compound  system  method  remark  result
hydroxylated (-111) facet of m-HfO2 bearing 2.3 terminal and 2.3 bridging OH groups plus 2.3 adsorbed H2O per nm²  N atom (in C4H13N2Si; bonded to 2 C and Si, and to Hf of the surface) of the adsorbed product of the step O-H* + SiH(NMe2)3 → O-SiH(NMe2)2* + HNMe2, 0.76 nm⁻² coverage  r2SCAN+rVV10  the product may have lower forms  nitrogen–carbon bond length 1.48 Å; nitrogen–silicon bond length 1.80 Å; N–Hf bond length to the surface 2.45 Å; vertical distance above the highest heavy atom of the adsorbate-free surface 0.5 Å
OH-terminated β-Ga2O3(010) with 5.8 terminal and 5.8 bridging hydroxyls per nm²  N atom (in C4H13N2OSn; bonded to 2 C and Sn) of the adsorbed product of the step O-Sn(NMe2)3* + H2O → O-Sn(NMe2)2(OH)* + HNMe2 (earlier: Sn(NMe2)4 binds at O-H and loses NMe2 as HNMe2), 0.73 nm⁻² coverage  r2SCAN+rVV10  the product may have lower forms  nitrogen–carbon bond length 1.45 Å; nitrogen–tin bond length 2.06 Å; vertical distance above the highest heavy atom of the adsorbate-free surface 2.1 Å